Experiment gives SiSe2 (phase not stated) a band gap of 2.4 eV. an optimally tuned hybrid with spin-orbit coupling gives SiSe2 (space group P21/c) a calculated bandgap of 4.02 eV.
DFT-r2SCAN gives Ag3Pd (space group Pm-3m) an enthalpy of formation of -0.07 eV per atom.